Calculated properties

LAK on r2SCAN geometries run on non-crystalline InGaZnO4 formed by cooling at 270 kelvin per picosecond, O atom (bonded to 2 Ga and 1 Zn; 2.63 Å from the defect) at interstitial H (charge +1; as a hydroxyl; nearest metals Ga at 2.3 Å, Zn at 2.5 Å, Zn at 2.6 Å, Ga at 2.6 Å and Zn at 2.8 Å) (remark: such values missed their lab check; a learned potential made the glass; includes a lasting rearrangement of the glass) finished: ¹⁷O quadrupolar coupling constant C_Q = 4.39 MHz